Computed values

r2SCAN+rVV10 gives the reaction [C6H5N]H* + Hf(NMe2)4 → [C6H5N]Hf(NMe2)3* + HNMe2 (Hf(NMe2)4 = tetrakis(dimethylamido)hafnium) at a full inhibitor layer of aniline (bound by aniline → C6H6N* + ½ H2; 2.0 per nm²) on clean Co(0001) (surface cell area 1.47 nm²) (remark: an unconfirmed saddle) a shorter active H-N distance in the transition state of 1.30 angstrom, a longer of the two H-N distances involved in the reaction at the transition state of 1.31 angstrom, a shorter active Hf-N distance in the transition state of 2.23 angstrom and a longer of the two Hf-N distances involved in the reaction at the transition state of 2.36 angstrom.
r2SCAN+rVV10 gives the reaction O-H* + HfCp(NMe2)3 → O-Hf(C5H5)(NMe2)2* + HNMe2 (HfCp(NMe2)3 = (cyclopentadienyl)tris(dimethylamido)hafnium) at a full inhibitor layer of bis(dimethylamino)dimethylsilane (bound by SiMe2(NMe2)2 + H* → SiC4H12N* + C2H7N; 2.1 per nm²), less one molecule per cell, on amorphous SiO2 with 4.1 OH per nm² (1.45 nm² cell) (remark: one patch of a glass that a learned potential made; the reference layer relaxed to a lower form; the slab has a lower form) an interatomic distance between the reacting hydrogen and nitrogen atoms at the transition state of 1.31 angstrom, an interatomic distance between the reacting hafnium and oxygen atoms at the transition state of 3.59 angstrom, an interatomic distance between the reacting oxygen and hydrogen atoms at the transition state of 1.19 angstrom and an interatomic distance between the reacting hafnium and nitrogen atoms at the transition state of 2.15 angstrom.
r2SCAN+rVV10 predicts that the reaction O-H* + Hf(NMe2)4 → O-Hf(NMe2)3* + HNMe2 (Hf(NMe2)4 = tetrakis(dimethylamido)hafnium) at a full inhibitor layer of trimethoxy(phenyl)silane (bound by SiPh(OMe)3 + H* → SiC8H11O2* + CH4O; 2.5 per nm²), less one molecule per cell, on amorphous HfO2 with 6.7 OH/nm² (surface cell area 1.19 nm²) (remark: a surface atom is drawn up, over an unknown barrier; an unconfirmed saddle; one patch of a glass that a learned potential made; the reference layer relaxed to a lower form) has an interatomic distance between the reacting hydrogen and nitrogen atoms at the transition state of 1.74 angstrom, an interatomic distance between the reacting hafnium and oxygen atoms at the transition state of 2.78 angstrom, an interatomic distance between the reacting oxygen and hydrogen atoms at the transition state of 1.00 angstrom and an interatomic distance between the reacting hafnium and nitrogen atoms at the transition state of 2.09 angstrom.
r2SCAN+rVV10 predicts that the reaction [C2H2N3]H* + Hf(NMe2)4 → [C2H2N3]Hf(NMe2)3* + HNMe2 (Hf(NMe2)4 = tetrakis(dimethylamido)hafnium) at a full inhibitor layer of 1,2,4-triazole (bound by triazole → C2H3N3*; 3.8 per nm²), less one molecule per cell, on bare Ru(0001) (1.57 nm² cell) has a shorter active H-N distance in the transition state of 1.29 angstrom, a longer of the two H-N distances involved in the reaction at the transition state of 1.34 angstrom, a shorter active Hf-N distance in the transition state of 2.24 angstrom and a longer of the two Hf-N distances involved in the reaction at the transition state of 2.53 angstrom.
r2SCAN+rVV10 predicts that the reaction O-H* + Hf(NMe2)4 → O-Hf(NMe2)3* + HNMe2 (Hf(NMe2)4 = tetrakis(dimethylamido)hafnium) at a full inhibitor layer of butylphosphonic acid (bound by BuPO3H2 + OH* → PC4H10O3* + H2O; 3.4 per nm²), less one molecule per cell, on amorphous TiO2 with 4.1 OH/nm² (surface cell area 1.46 nm²) (remark: an unconfirmed saddle; one patch of a glass that a learned potential made; the reference layer relaxed to a lower form) has an interatomic distance between the reacting hydrogen and nitrogen atoms at the transition state of 1.59 angstrom, an interatomic distance between the reacting hafnium and oxygen atoms at the transition state of 3.56 angstrom, an interatomic distance between the reacting oxygen and hydrogen atoms at the transition state of 1.10 angstrom and an interatomic distance between the reacting hafnium and nitrogen atoms at the transition state of 2.24 angstrom.
r2SCAN+rVV10 predicts that the reaction N-H* + HfCp(NMe2)3 → N-Hf(C5H5)(NMe2)2* + HNMe2 (HfCp(NMe2)3 = (cyclopentadienyl)tris(dimethylamido)hafnium) at a full inhibitor layer of butylamine (bound by BuNH2 → C4H11N*; 1.7 per nm²), less one molecule per cell, on amorphous Si3N4 with 4.3 NH2 and 4.3 NH per nm² (1.16 nm² cell) (remark: one patch of a glass that a learned potential made; the slab has a lower form) has a shorter active H-N distance in the transition state of 1.29 angstrom, a longer of the two H-N distances involved in the reaction at the transition state of 1.32 angstrom, a shorter active Hf-N distance in the transition state of 2.29 angstrom and a longer of the two Hf-N distances involved in the reaction at the transition state of 2.35 angstrom.
r2SCAN+rVV10 predicts that the reaction O-H* + Hf(NMe2)4 → O-Hf(NMe2)3* + HNMe2 (Hf(NMe2)4 = tetrakis(dimethylamido)hafnium) at a full inhibitor layer of ethanol (bound by EtOH + OH* → C2H5O* + H2O; 4.5 per nm²), less one molecule per cell, on hydroxylated monoclinic ZrO2(-111), with 4.5 bridging OH per nm² (1.33 nm² cell) has an interatomic distance between the reacting hydrogen and nitrogen atoms at the transition state of 1.52 angstrom, an interatomic distance between the reacting hafnium and oxygen atoms at the transition state of 2.14 angstrom, an interatomic distance between the reacting oxygen and hydrogen atoms at the transition state of 1.08 angstrom and an interatomic distance between the reacting hafnium and nitrogen atoms at the transition state of 2.26 angstrom.
r2SCAN+rVV10 predicts that the reaction RuCp2 → C10H9Ru* + H* (by C-H scission, with the H going to the surface's N; RuCp2 = bis(cyclopentadienyl)ruthenium) at a full inhibitor layer of pyridine (bound by pyridine → C5H4N* + ½ H2; 4.5 per nm²), less one molecule per cell, on clean TiN(100) (surface cell area 1.78 nm²) (remark: an unconfirmed saddle; other bonds change too; the inhibitors move aside, over an unknown barrier) has an interatomic distance between the reacting hydrogen and nitrogen atoms at the transition state of 1.26 angstrom, an interatomic distance between the reacting carbon and hydrogen atoms at the transition state of 1.55 angstrom and an interatomic distance between the reacting carbon and titanium atoms at the transition state of 2.39 angstrom.
r2SCAN+rVV10 predicts that the reaction [C6H5N]H* + Hf(NMe2)4 → [C6H5N]Hf(NMe2)3* + HNMe2 (Hf(NMe2)4 = tetrakis(dimethylamido)hafnium) at a full inhibitor layer of aniline (bound by aniline + OH* → C6H6N* + H2O; 4.5 per nm²), less one molecule per cell, on amorphous Al2O3 with 7.2 OH/nm² (surface cell area 1.11 nm²) (remark: one patch of a glass that a learned potential made; the slab has a lower form) has a shorter active H-N distance in the transition state of 1.04 angstrom, a longer of the two H-N distances involved in the reaction at the transition state of 1.79 angstrom, a shorter active Hf-N distance in the transition state of 2.40 angstrom and a longer of the two Hf-N distances involved in the reaction at the transition state of 3.12 angstrom.
r2SCAN+rVV10 predicts that the reaction [C6H5N]H* + SiH3(NiPr2) → [C6H5N]SiH3* + HNiPr2 (SiH3(NiPr2) = (diisopropylamino)silane) at a full inhibitor layer of aniline (bound by aniline → C6H6N* + ½ H2; 5.4 per nm²), less one molecule per cell, on clean Cu(111) (surface cell area 1.48 nm²) (remark: an unconfirmed saddle; other bonds change too) has a shorter active H-N distance in the transition state of 1.34 angstrom, a longer of the two H-N distances involved in the reaction at the transition state of 1.36 angstrom, a shorter active Si-N distance in the transition state of 1.74 angstrom and a longer of the two Si-N distances involved in the reaction at the transition state of 1.82 angstrom.
r2SCAN+rVV10 predicts that the reaction O-H* + Hf(NMe2)4 → O-Hf(NMe2)3* + HNMe2 (Hf(NMe2)4 = tetrakis(dimethylamido)hafnium) at a full inhibitor layer of (dimethylamino)trimethylsilane (bound by SiMe3(NMe2) + H* → SiC3H9* + C2H7N; 2.5 per nm²) on disordered RuO2 layer on Ru(0001), with 3.8 OH per nm² (a model of ruthenium's native oxide) (1.57 nm² cell) (remark: a surface atom is drawn up, over an unknown barrier; its electronic state is in doubt; one patch of a glass that a learned potential made) has an interatomic distance between the reacting hydrogen and nitrogen atoms at the transition state of 1.62 angstrom, an interatomic distance between the reacting hafnium and oxygen atoms at the transition state of 2.21 angstrom, an interatomic distance between the reacting oxygen and hydrogen atoms at the transition state of 1.05 angstrom and an interatomic distance between the reacting hafnium and nitrogen atoms at the transition state of 2.22 angstrom.
r2SCAN+rVV10 predicts that the reaction [C4H9O3P]H* + Hf(NMe2)4 → [C4H9O3P]Hf(NMe2)3* + HNMe2 (Hf(NMe2)4 = tetrakis(dimethylamido)hafnium) at a full inhibitor layer of butylphosphonic acid (bound by BuPO3H2 + H* → PC4H10O3* + H2; 5.1 per nm²), less one molecule per cell, on Si(100)-(2×1), with one H on each dimer atom (1.18 nm² cell) has an interatomic distance between the reacting hydrogen and nitrogen atoms at the transition state of 1.38 angstrom, an interatomic distance between the reacting hafnium and oxygen atoms at the transition state of 3.56 angstrom, an interatomic distance between the reacting oxygen and hydrogen atoms at the transition state of 1.18 angstrom and an interatomic distance between the reacting hafnium and nitrogen atoms at the transition state of 2.16 angstrom.